Simulation summary

Formula; System; Theory; Remark; Result
Ge(100)-(2×1):H with one H per dimer atom; etch step (*Ge)2(*GeH)GeF + HF(g) + H2O(g) → (*Ge)(*GeH)GeF2 + *GeH + H2O(g) (HF breaking the Ge-Ge back bond, with H2O as the proton's relay), 1.28 nm² cell; HSE06-D3(BJ)//r2SCAN+rVV10; its k-points omit Γ, so the gap may be too wide; "calculated E_gap (thin slab, incl. surface states, before reaction) 1.75 eV; E_HOMO (slab, before reaction, vs. vacuum) -5.42 eV; pre-reaction lowest unoccupied energy level of the slab with respect to vacuum -3.67 eV; calculated energy gap Eg of the thin slab with its surface states at the transition state 1.71 eV; calculated post-step slab gap (thin slab, incl. surface states, free of gaseous products) 1.78 eV; top of the slab's occupied states relative to vacuum at the end of the step, with any evolved gas removed -5.67 eV"
amorphous SiO2 surface with an OH density of 4.1 nm⁻²; etch step (*O)2SiF(OH) + HCl(g) → (*O)SiClF(OH) + *OH (HCl breaking the Si-O back bond), at a site where one Si atom starts bonded to F at 1.59, O at 1.59, O at 1.61, O at 1.63 Å, 1.45 nm² cell; r2SCAN+rVV10; "one patch of a glass that a learned potential made; one site of one small amorphous model; the reference surface relaxed to a lower form; the surface is metastable, as it has a lower form"; "ΔZPE of activation from the adsorbed state 0.06 eV; zero-point contribution to the energy of the transition state above the separated reactants 0.12 eV; ΔZPE of adsorption before reaction 0.06 eV; zero-point contribution to the reaction energy, referenced to the separated reactants and taken to the product 0.11 eV"